We ran RPBE on rescaled PBEsol geometries on cleavage through a sheet of Ge on Fe sites in the (110) plane of Fe (Im-3m) (4.55 Ge per nm² or 1 per 4 primitive cells of the plane, neutral cell, cut between atomic planes 1.97 Å apart) (remark: the same calculation in PBEsol missed its lab check) and found that its change in relaxed work of separation per Ge atom (bulk-to-surface segregation energy, negative if embrittling) is -1.12 eV and its change in relaxed work of separation ΔW$_{sep}$/W$_{sep}$,0 relative to the pure crystal is -17.5 %.